| crystal | case | functional | remark | thermochemical threshold at 0 K [eV] |
|---|---|---|---|---|
| gas-phase dissociative ionization e⁻ + ZnMe(NEtMe) → Zn(NEtMe)⁺ + CH3 + 2 e⁻ | - | PBE0-D3(BJ)//ωB97X-D3(BJ) | not checked against measurements | 10.21 |
| the gas-phase dissociative electron attachment e⁻ + TiCp(OH) → TiCp⁻ + OH | - | PBE0-D3(BJ)//ωB97X-D3(BJ) | not checked against measurements; a ground state's spin is unsure | 5.02 |
| OH⁺ + Ga(OH) + 2e⁻ fragmentation channel of gas-phase Ga(OH)₂ under electron impact | - | PBE0-D3(BJ)//ωB97X-D3(BJ) | not checked against measurements | 15.09 |
| gas-phase dissociative ionization e⁻ + Ru(acac)(CO) → Ru(CO)⁺ + acac + 2 e⁻ | acac: acetylacetonato | B2GP-PLYP-D3(BJ)//ωB97X-D3(BJ) | not checked against measurements | 11.58 |
| dissociative electron attachment to gas-phase RuF(CO) yielding Ru(CO)⁻ + F | - | CCSD(T)//ωB97X-D3(BJ) | not checked against measurements; spin-contaminated | 3.06 |
| the gas-phase dissociative ionization e⁻ + HfCpF2 → HfF2⁺ + Cp + 2 e⁻ | - | B2GP-PLYP-D3(BJ)//ωB97X-D3(BJ) | not checked against measurements | 12.12 |
| gas-phase dissociative electron attachment e⁻ + InH2Et → InHEt + H⁻ | - | CCSD(T)//ωB97X-D3(BJ) | not checked against measurements | 2.29 |
| gas-phase dissociative ionization e⁻ + BMe2Br → BMe2 + Br⁺ + 2 e⁻ | - | ωB97M-V//ωB97X-D3(BJ) | not checked against measurements | 16.27 |
| the gas-phase ion-pair formation e⁻ + Y(OH)2 → Y(OH)⁺ + OH⁻ + e⁻ | - | CCSD(T)//ωB97X-D3(BJ) | not checked against measurements | 9.33 |
| the gas-phase dissociative ionization e⁻ + IrMeCl3 → IrMeCl2 + Cl⁺ + 2 e⁻ | - | ωB97M-V//ωB97X-D3(BJ) | not checked against measurements | 15.32 |
| gas-phase ion-pair formation e⁻ + AlMe2(CH2tBu) → AlMe2⁻ + CH2tBu⁺ (rearranged) + e⁻ | - | PBE0-D3(BJ)//ωB97X-D3(BJ) | not checked against measurements | 8.85 |
| gas-phase dissociative electron attachment e⁻ + SiH3(OPh) → SiH3 + OPh⁻ | - | PBE0-D3(BJ)//ωB97X-D3(BJ) | not checked against measurements | 1.55 |
| dissociative electron attachment to gas-phase SiFClBrI yielding SiFBrI⁻ + Cl | - | B2GP-PLYP-D3(BJ)//ωB97X-D3(BJ) | not checked against measurements | 1.56 |
| Cl⁻ production by DEA to gas-phase TiCl₃(NSi₂H₆) with TiCl₂(NSi₂H₆) as the neutral fragment | - | ωB97M-V//ωB97X-D3(BJ) | not checked against measurements | 0.29 |
| gas-phase dissociative ionization e⁻ + Co(acac) → Co + acac⁺ (rearranged) + 2 e⁻ | acac: acetylacetonato | r2SCAN-D4//ωB97X-D3(BJ) | not checked against measurements | 12.28 |
| the gas-phase ion-pair formation e⁻ + Zn(allyl)Cl → ZnCl⁻ + allyl⁺ + e⁻ | - | B2GP-PLYP-D3(BJ)//ωB97X-D3(BJ) | not checked against measurements | 8.35 |